Relaxed structures from a DFT study of these cases, among others:
- the reaction HF(g) → HF(surface, split or whole) on fluorinated rutile GeO2(110), with 5.6 terminal F and 5.6 bridging F per nm², after adsorbing 0.9 HF per nm²
- the removal of one surface atom as GeF4(g) on fluorinated rutile GeO2(110), with 5.6 terminal F and 5.6 bridging F per nm², after adsorbing 0.9 HF per nm²
- the reaction HF(g) → HF(surface, split or whole) on fluorinated rutile GeO2(110), with 5.6 terminal F and 5.6 bridging F per nm², after adsorbing 1.9 HF per nm²
- the removal of one surface atom as GeF4(g) on fluorinated rutile GeO2(110), with 5.6 terminal F and 5.6 bridging F per nm², after adsorbing 1.9 HF per nm²
- the removal of one surface atom as H2O(g) on fluorinated rutile GeO2(110), with 5.6 terminal F and 5.6 bridging F per nm², after adsorbing 1.9 HF per nm²
- the reaction HF(g) → HF(surface, split or whole) on fluorinated rutile GeO2(110), with 5.6 terminal F and 5.6 bridging F per nm², after adsorbing 3.7 HF per nm²
- the removal of one surface atom as GeF4(g) on fluorinated rutile GeO2(110), with 5.6 terminal F and 5.6 bridging F per nm², after adsorbing 3.7 HF per nm²
- the removal of one surface atom as H2O(g) on fluorinated rutile GeO2(110), with 5.6 terminal F and 5.6 bridging F per nm², after adsorbing 3.7 HF per nm²

They can include metastable forms and reference structures, such as a clean host or a free molecule. Learned potentials proposed many of the starting structures, and made any amorphous part.

The surface at one coverage (F30Ge48H6O84), relaxed in r2SCAN+rVV10 with the first 78 atoms held:
168
Lattice="10.6193 0 0 3.3333 10.0826 0 0 0 32" pbc="T T F"
F 0 0 2
F 2.326 1.68 2
F 4.652 3.361 2
F 6.977 5.041 2
F 9.302 6.722 2
F 11.627 8.402 2
F 6.473 0.841 2.663
F 8.798 2.521 2.663
F 11.123 4.201 2.662
F 2.83 5.882 2.662
F 5.155 7.562 2.662
F 7.481 9.243 2.663
Ge 0 0.001 3.717
Ge 2.326 1.681 3.717
Ge 4.651 3.361 3.717
Ge 6.977 5.042 3.717
Ge 9.302 6.722 3.717
Ge 11.627 8.403 3.717
O 8.725 0.173 3.83
O 4.22 1.508 3.831
O 11.05 1.853 3.83
O 6.546 3.189 3.831
O 2.756 3.534 3.83
O 8.871 4.869 3.831
O 5.082 5.214 3.83
O 11.196 6.55 3.831
O 7.407 6.895 3.83
O 2.903 8.23 3.83
O 9.733 8.575 3.83
O 5.228 9.91 3.83
Ge 5.31 0.001 3.934
Ge 7.635 1.681 3.934
Ge 9.961 3.361 3.934
Ge 1.667 5.042 3.933
Ge 3.992 6.722 3.933
Ge 6.318 8.403 3.934
O 6.473 0.841 5.081
O 8.798 2.521 5.082
O 11.123 4.201 5.081
O 2.829 5.882 5.081
O 5.155 7.562 5.081
O 7.48 9.243 5.081
O 0.001 0 5.687
O 2.326 1.681 5.687
O 4.651 3.361 5.687
O 6.977 5.041 5.687
O 9.302 6.722 5.687
O 11.628 8.402 5.687
Ge 1.163 0.84 6.883
Ge 3.489 2.521 6.883
Ge 5.814 4.201 6.883
Ge 8.139 5.882 6.883
Ge 10.465 7.562 6.883
Ge 12.79 9.243 6.883
O 8.341 0.704 6.957
Ge 6.473 0.84 7.008
O 4.604 0.977 6.957
O 10.666 2.385 6.957
Ge 8.798 2.521 7.009
O 6.93 2.657 6.957
O 2.373 4.065 6.957
Ge 11.123 4.201 7.009
O 9.255 4.338 6.958
O 4.698 5.745 6.957
Ge 2.83 5.882 7.008
O 11.58 6.018 6.957
O 7.023 7.426 6.957
Ge 5.155 7.562 7.008
O 3.287 7.699 6.958
O 9.349 9.106 6.957
Ge 7.481 9.243 7.008
O 5.612 9.379 6.957
O 0 0.001 8.112
O 2.326 1.681 8.112
O 4.651 3.361 8.112
O 6.976 5.042 8.112
O 9.302 6.722 8.112
O 11.627 8.403 8.112
O 6.47 0.839 8.89
O 8.804 2.515 8.882
O 11.117 4.201 8.874
O 2.827 5.881 8.871
O 5.168 7.569 8.878
O 7.479 9.246 8.891
Ge 2.319 1.681 9.949
O 11.083 1.818 10.048
O 6.53 3.228 10.027
Ge 4.654 3.368 9.986
O 2.773 3.486 10.034
O 5.112 5.182 10.038
Ge 9.295 6.724 9.952
O 2.888 8.265 10.026
Ge 11.629 8.4 10.01
Ge -0.001 0 10.057
O 8.745 0.133 10.071
O 4.176 1.545 10.072
Ge 7.632 1.685 10.117
Ge 9.961 3.36 10.106
O 8.85 4.916 10.058
Ge 1.665 5.034 10.083
Ge 6.979 5.044 10.055
O 11.155 6.577 10.058
Ge 4.006 6.73 10.081
O 7.438 6.867 10.052
Ge 6.319 8.409 10.123
O 9.751 8.526 10.052
O 5.208 9.954 10.058
Ge 8.648 10.079 10.111
O 6.448 0.847 11.314
O 8.802 2.533 11.29
O 11.147 4.198 11.285
O 2.852 5.864 11.257
O 5.151 7.557 11.297
O 7.487 9.264 11.315
F 2.268 1.661 11.911
O 4.668 3.382 11.882
F 9.233 6.705 11.905
O 11.655 8.36 11.911
O 10.619 0.013 11.994
O 6.955 5.072 11.997
H 4.386 2.505 12.235
H 11.427 7.456 12.302
O 8.366 0.704 13.128
O 10.697 2.419 13.139
O 6.923 2.695 13.138
O 9.236 4.409 13.12
Ge 2.806 5.914 13.143
O 11.635 6.061 13.125
O 7.03 7.416 13.143
Ge 12.732 9.23 13.147
O 5.582 9.424 13.123
Ge 1.164 0.888 13.224
O 4.584 1.057 13.183
Ge 8.815 2.553 13.245
O 2.413 4.068 13.245
Ge 5.771 4.182 13.152
Ge 11.109 4.304 13.226
O 4.663 5.73 13.214
Ge 8.151 5.918 13.228
O 3.264 7.718 13.185
O 9.338 9.119 13.163
Ge 6.525 0.866 13.287
Ge 5.139 7.578 13.269
Ge 7.444 9.242 13.251
H 9.69 8.556 13.882
H 4.273 1.422 14.037
H 2.773 3.559 13.993
F 10.602 0.01 14.399
F 4.822 3.471 14.447
F 6.949 5.049 14.405
O 2.193 1.594 14.517
O 9.153 6.697 14.494
F 11.802 8.589 14.476
F 6.448 0.851 15.009
F 8.796 2.565 14.964
F 11.093 4.269 14.99
F 5.162 7.597 14.996
F 7.464 9.318 14.979
F 2.773 5.941 15.181
H 12.518 6.117 15.593
Ge 9.583 6.356 16.127
Ge 1.904 1.79 16.228
F 11.304 6.5 16.339
F 2.653 3.273 16.579
F 10.898 1.811 16.67
F 9.043 4.896 16.761
F 2.676 0.588 17.123
F 9.034 7.608 17.113

The surface at one coverage (F32Ge48H8O84), relaxed in r2SCAN+rVV10 with the first 78 atoms held:
172
Lattice="10.6193 0 0 3.3333 10.0826 0 0 0 32" pbc="T T F"
F 0 0 2
F 2.326 1.68 2
F 4.652 3.361 2
F 6.977 5.041 2
F 9.302 6.722 2
F 11.627 8.402 2
F 6.473 0.841 2.663
F 8.798 2.521 2.663
F 11.123 4.201 2.662
F 2.83 5.882 2.662
F 5.155 7.562 2.662
F 7.481 9.243 2.663
Ge 0 0.001 3.717
Ge 2.326 1.681 3.717
Ge 4.651 3.361 3.717
Ge 6.977 5.042 3.717
Ge 9.302 6.722 3.717
Ge 11.627 8.403 3.717
O 8.725 0.173 3.83
O 4.22 1.508 3.831
O 11.05 1.853 3.83
O 6.546 3.189 3.831
O 2.756 3.534 3.83
O 8.871 4.869 3.831
O 5.082 5.214 3.83
O 11.196 6.55 3.831
O 7.407 6.895 3.83
O 2.903 8.23 3.83
O 9.733 8.575 3.83
O 5.228 9.91 3.83
Ge 5.31 0.001 3.934
Ge 7.635 1.681 3.934
Ge 9.961 3.361 3.934
Ge 1.667 5.042 3.933
Ge 3.992 6.722 3.933
Ge 6.318 8.403 3.934
O 6.473 0.841 5.081
O 8.798 2.521 5.082
O 11.123 4.201 5.081
O 2.829 5.882 5.081
O 5.155 7.562 5.081
O 7.48 9.243 5.081
O 0.001 0 5.687
O 2.326 1.681 5.687
O 4.651 3.361 5.687
O 6.977 5.041 5.687
O 9.302 6.722 5.687
O 11.628 8.402 5.687
Ge 1.163 0.84 6.883
Ge 3.489 2.521 6.883
Ge 5.814 4.201 6.883
Ge 8.139 5.882 6.883
Ge 10.465 7.562 6.883
Ge 12.79 9.243 6.883
O 8.341 0.704 6.957
Ge 6.473 0.84 7.008
O 4.604 0.977 6.957
O 10.666 2.385 6.957
Ge 8.798 2.521 7.009
O 6.93 2.657 6.957
O 2.373 4.065 6.957
Ge 11.123 4.201 7.009
O 9.255 4.338 6.958
O 4.698 5.745 6.957
Ge 2.83 5.882 7.008
O 11.58 6.018 6.957
O 7.023 7.426 6.957
Ge 5.155 7.562 7.008
O 3.287 7.699 6.958
O 9.349 9.106 6.957
Ge 7.481 9.243 7.008
O 5.612 9.379 6.957
O 0 0.001 8.112
O 2.326 1.681 8.112
O 4.651 3.361 8.112
O 6.976 5.042 8.112
O 9.302 6.722 8.112
O 11.627 8.403 8.112
O 6.491 0.84 8.883
O 8.799 2.507 8.876
O 11.125 4.189 8.881
O 2.848 5.882 8.883
O 5.156 7.548 8.876
O 7.482 9.231 8.881
O 4.217 1.538 10.005
O 11.058 1.816 10.036
O 6.527 3.214 10.028
Ge 4.655 3.355 9.977
O 2.791 3.511 10.032
O 8.846 4.877 10.007
Ge 6.983 5.035 10.016
O 11.193 6.58 10.005
O 7.415 6.858 10.036
O 2.884 8.255 10.027
Ge 11.631 8.396 9.977
O 9.767 8.552 10.032
O 5.203 9.918 10.007
Ge 3.34 10.076 10.015
Ge 5.317 0 10.053
O 8.75 0.136 10.056
Ge 2.328 1.671 10.068
Ge 7.649 1.685 10.095
Ge 9.952 3.349 10.083
Ge 1.674 5.041 10.053
O 5.107 5.177 10.056
Ge 4.006 6.726 10.095
Ge 9.305 6.712 10.068
Ge 6.309 8.39 10.083
O 6.452 0.841 11.306
O 8.792 2.531 11.309
O 11.142 4.229 11.29
O 2.809 5.882 11.305
O 5.149 7.572 11.309
O 7.499 9.27 11.289
O 2.376 1.66 11.879
O 4.701 3.343 11.9
O 7.004 5.004 11.947
O 9.353 6.701 11.878
O 11.677 8.384 11.9
O 3.361 10.046 11.947
H 3.978 2.782 12.259
H 10.954 7.823 12.259
Ge 1.282 0.9 13.031
Ge 8.259 5.941 13.03
O 8.369 0.667 13.125
O 10.711 2.37 13.12
F 2.408 4.043 13.081
Ge 5.824 4.178 13.141
Ge 11.094 4.161 13.132
O 4.726 5.708 13.125
O 7.068 7.411 13.12
F 9.384 9.084 13.081
Ge 7.45 9.202 13.132
Ge 12.8 9.22 13.141
Ge 6.546 0.86 13.159
O 6.938 2.648 13.228
O 9.28 4.341 13.217
Ge 2.903 5.902 13.159
O 3.295 7.689 13.228
O 5.637 9.383 13.217
O 4.655 0.937 13.305
Ge 8.833 2.505 13.271
O 11.632 5.979 13.305
Ge 5.19 7.546 13.271
H 4.375 1.298 14.183
H 11.351 6.34 14.183
F 0.023 0.013 14.309
F 6.999 5.054 14.309
F 2.123 1.521 14.477
F 4.87 3.507 14.474
F 9.1 6.562 14.477
F 11.846 8.548 14.474
F 6.574 0.571 14.973
F 8.864 2.444 14.996
F 11.345 4.051 14.963
F 2.931 5.613 14.973
F 5.221 7.485 14.996
F 7.701 9.092 14.963
H 2.409 2.645 15.763
H 9.384 7.686 15.759
H 3.691 3.542 15.916
H 10.667 8.581 15.922
F 4.411 1.283 15.986
F 11.388 6.324 15.986
O 2.798 3.386 16.284
O 9.771 8.425 16.285
Ge 1.708 4.942 16.499
Ge 8.683 9.982 16.499
F 6.483 0.641 17.523
F 11.218 4.158 17.515
F 2.841 5.684 17.523
F 7.573 9.2 17.515
